Crystal & Space group & System & Theory & Remark & Result \\
\hline
alpha-quartz SiO2 & P3221 & Al on Si's site next to Al on Si's site, in its lowest form at each charge & DFT-r2SCAN & not checked against measurements & (0/-1) CTL above the VBM 0.06 eV; linear pressure coefficient of ε(0/-1) − E_VBM -26 meV/GPa; pressure coefficient of EC − ε(0/-1) 120 meV/GPa \\
reaction Ta(NH3)Cp(CO)4* → TaCp(CO)4* + NH3* on N-terminated ε-TaN(10-11) & - & - & rev-vdW-DF2 & this method puts whole depositions too far uphill & surface reaction energy ΔE, each adsorbate in its own cell -1.09 eV \\
clean AlN(10-10) & - & surface Al atom (bonded to 3 N, and to Cl of the adsorbate; 0.1 Å below the adsorbate-free surface's top heavy atom; one of 2 alike) beside intact adsorbed Si2Cl6, at a coverage of 1.08/nm² & HSE06 ΔSCF on r2SCAN+rVV10 geometries & its lab check passed, but had no case like this; at best metastable, as a reacted form is lower & XPS chemical shift of Al 2p3/2 from the substrate component 0.77 eV \\
β-Si3N4 & P63/m & Al on Si's site next to C on Si's site, in its lowest form at each charge & DFT-HSE06 & the pair may not be bound; the supercell may bias an open shell's anisotropy; not checked against measurements & formation energy shift per percent of tensile biaxial (001) strain, q = -2, at EF = EV 132 meV/%; strain derivative of the defect formation energy for uniaxial stress along [100] (tensile strain positive), charge state -2, EF at the VBM, minimum over defect orientations 2 meV/%; max ∂E_form/∂ε for [100] uniaxial stress, tension positive, maximum taken over orientations, charge state q = -2, εF = VBM 80 meV/% \\
monoclinic indium gallium zinc oxide (InGaZnO4) & P2/m & Zn–N complex (Zn_{Ga}–N_{O}), ordered cation arrangement, at the O site with 1 Ga and 3 In nearest neighbours, mean distance 2.15 Å, net magnetization 1 μB in charge state +3 and 2 μB in charge state +2, metastable structure in charge state +2 & DD-r2SCAN & it has rearranged away from the named sites; an unsure charge correction & (+3/+2) CTL above the VBM 3.41 eV; (+3/+2) CTL below the CBM 0.67 eV \\
amorphous gallium zinc oxide with an atomic Ga:Zn ratio of 1:5 & - & Zn atom (bonded to 4 O at 1.93 to 2.08 Å), quenched, defect-free, sample ID 7 & r2SCAN with semicore states & such values missed their lab check; a learned potential made the glass & zinc-67 quadrupolar coupling C_Q 30.1 MHz \\
amorphous indium zinc oxide with an atomic In:Zn ratio of 2:1 & - & Zn atom (bonded to 4 O; 3.76 Å from the defect) at an O vacancy with one H 2.5 Å away (charge -1; as H on metal; the missing O was bonded to 4 In; the metals nearest to the vacant site are In at 1.6 Å, In at 1.9 Å, In at 2.4 Å, In at 2.6 Å and Zn at 3.6 Å) & DFT-r2SCAN & such values missed their lab check; a learned potential made the glass; it may ionize in a larger cell; metals trap two of the electrons, and in HSE06 such forms are almost never as stable as charge +1 & zinc-67 quadrupolar coupling C_Q 24.5 MHz; electric field gradient asymmetry parameter 0.15 \\
Ni(dmap)2 adsorbed on Al/Ni-terminated NiAl(110) precovered with 2.4 CH3 per nm² & - & 1.64 nm² cell, dmap: 1-dimethylamino-2-propoxide & r2SCAN+rVV10//rev-vdW-DF2 & the same calculation in rev-vdW-DF2 missed its lab check on clean surfaces & adsorption energy E_ads (negative = bound) -2.45 eV; ΔΔE_ads vs. clean surface (positive = weaker binding) 0.05 eV \\
tetragonal Al3Hf & I4/mmm & freestanding 1.88-nm-thick (101)-oriented thin film, D0_22, 21-layer slab, both surfaces Al-terminated, cleavage plane 0.90 Å above the next Al plane & RPBE on rescaled r2SCAN geometries & partly reconstructed from the ideal cut & Fermi-level DOS per atom 0.297 states/(eV atom) \\
cubic elemental tantalum (Ta) & Im-3m & kink in a ledge lying along [1-11] on the (110) surface plane, using the kinked (17 14 -5) surface without reconstruction, kink separation 12.3 Å, terraces of width 9.6 Å & DFT-PBEsol & not checked against measurements; not converged with the slab's thickness or the k-mesh; depends on the convention for the step's length, here its perpendicular projection & formation energy of one of the two kink types 178 meV \\
cubic scandium trialuminide (Al3Sc) & Pm-3m & freestanding 1.3-nm-thick (110)-oriented thin film, 9 atomic planes, Al termination on each side, ordered Cl adsorption on the top surface at 4.2 atoms nm⁻², [001] transport at 300 K & PBEsol on rescaled r2SCAN geometries & not checked against measurements & ballistic electrical conductance per unit width with a rigid -0.2 eV shift of the Fermi level 9.48 G₀/nm; ballistic electrical conductance per unit width with a rigid -0.1 eV shift of the Fermi level 10.0 G₀/nm; ballistic electrical conductance per unit width with a rigid +0.1 eV shift of the Fermi level 8.72 G₀/nm; ballistic electrical conductance per unit width with a rigid +0.2 eV shift of the Fermi level 8.57 G₀/nm \\
clean Ti(0001) surface & - & surface Ti atom (bonded to 12 Ti, and to W of the adsorbate; 0.6 Å below the adsorbate-free surface's top heavy atom) beside the adsorbed product of the step WCl5 → WCl4* + Cl*, at a coverage of 0.84/nm² & r2SCAN ΔSCF on r2SCAN+rVV10 geometries & its lab check passed, but had no case like this; the product may have lower forms & BE(Ti 2p3/2) relative to the Fermi edge with single-line experimental calibration 453.03 eV; XPS chemical shift of Ti 2p3/2 from the substrate component -0.70 eV; initial-state contribution to the Ti 2p3/2 core-level shift relative to the substrate peak -0.94 eV; Ti 2p3/2 XPS shift due to final-state effects, measured from the substrate's own peak 0.24 eV \\